Computed values

With ωB97M-V//ωB97X-D3(BJ), we obtain for the gas-phase dissociative ionization e⁻ + NbCl5(NMe3) → NbCl5 + NMe3⁺ + 2 e⁻ (remark: not checked against measurements) a thermochemical threshold at 0 K of 8.69 eV. Calculations on the gas-phase dissociative ionization e⁻ + Nb(NtBu)Cl → Nb(NtBu)⁺ + Cl + 2 e⁻ with CCSD(T)//ωB97X-D3(BJ) (remark: not checked against measurements; some of this molecule's thresholds have a large triples correction) yield a thermochemical threshold at 0 K of 11.22 eV. Calculations on the gas-phase dissociative ionization e⁻ + Hf(NMe2)(OH) → Hf(OH) + NMe2⁺ (rearranged) + 2 e⁻ with ωB97M-V//ωB97X-D3(BJ) (remark: not checked against measurements) yield a thermochemical threshold at 0 K of 9.60 eV. With CCSD(T)//ωB97X-D3(BJ), we obtain for the gas-phase ion-pair formation e⁻ + WMe5 → WMe4⁺ + CH3⁻ + e⁻ (remark: not checked against measurements) a thermochemical threshold at 0 K of 8.42 eV. Calculations on the gas-phase dissociative ionization e⁻ + GeCl3(OEt) → GeCl3 + OEt⁺ (rearranged) + 2 e⁻ with CCSD(T)//ωB97X-D3(BJ) (remark: not checked against measurements) yield a thermochemical threshold at 0 K of 10.16 eV. Calculations on the gas-phase dissociative ionization e⁻ + TePhCl → TePh⁺ + Cl + 2 e⁻ with r²SCAN-D4//ωB97X-D3(BJ) (remark: not checked against measurements) yield a thermochemical threshold at 0 K of 10.37 eV. With B2GP-PLYP-D3(BJ)//ωB97X-D3(BJ), we obtain for the gas-phase ion-pair formation e⁻ + La(NHMe)3 → La(NHMe)2⁺ (rearranged) + NHMe⁻ + e⁻ (remark: not checked against measurements) a thermochemical threshold at 0 K of 7.99 eV. Calculations on O-atom loss on electron ionization of gaseous MoO2Cl2(AsH3) (products: MoOCl2(AsH3)⁺ + O + 2 e⁻) with CCSD(T)//ωB97X-D3(BJ) (remark: not checked against measurements; some of this molecule's thresholds have a large triples correction) yield a thermochemical threshold at 0 K of 13.18 eV. Calculations on the gas-phase dissociative ionization e⁻ + MgCp(OtBu) → Mg(OtBu) + Cp⁺ + 2 e⁻ with ωB97M-V//ωB97X-D3(BJ) (remark: not checked against measurements) yield a thermochemical threshold at 0 K of 11.91 eV. Calculations on the gas-phase ion-pair formation e⁻ + MnCp(C2H4)(CO)2 → MnCp(CO)2⁻ + C2H4⁺ + e⁻ with PBE0-D3(BJ)//ωB97X-D3(BJ) (remark: not checked against measurements; the double hybrid and the other functionals disagree) yield a thermochemical threshold at 0 K of 10.06 eV. Calculations on the gas-phase dissociative ionization e⁻ + Ti(OMe)4(AsH3) → Ti(OMe)4 + AsH3⁺ + 2 e⁻ with B2GP-PLYP-D3(BJ)//ωB97X-D3(BJ) (remark: not checked against measurements) yield a thermochemical threshold at 0 K of 9.81 eV. With r²SCAN-D4//ωB97X-D3(BJ), we obtain for the gas-phase dissociative ionization e⁻ + AsMe2(NHtBu) → AsMe(NHtBu) + CH3⁺ + 2 e⁻ (remark: not checked against measurements) a thermochemical threshold at 0 K of 12.50 eV. With r²SCAN-D4//ωB97X-D3(BJ), we obtain for the gas-phase ion-pair formation e⁻ + NiF(iPr-amd) → NiF⁻ + iPr-amd⁺ (rearranged) + e⁻ (iPr-amd: N,N'-diisopropylacetamidinato) (remark: not checked against measurements; a ground state's spin is unsure) a thermochemical threshold at 0 K of 8.17 eV. With PBE0-D3(BJ)//ωB97X-D3(BJ), we obtain for the gas-phase dissociative ionization e⁻ + SeMe(NHtBu) → SeMe⁺ + NHtBu + 2 e⁻ (remark: not checked against measurements) a thermochemical threshold at 0 K of 11.04 eV. With CCSD(T)//ωB97X-D3(BJ), we obtain for the gas-phase dissociative ionization e⁻ + Te(OiPr)2 → Te(OiPr)⁺ + OiPr + 2 e⁻ (remark: not checked against measurements) a thermochemical threshold at 0 K of 10.64 eV. With r²SCAN-D4//ωB97X-D3(BJ), we obtain for the gas-phase dissociative electron attachment e⁻ + ScCl2(NEt2) → ScCl2⁻ + NEt2 (remark: not checked against measurements) a thermochemical threshold at 0 K of 2.36 eV.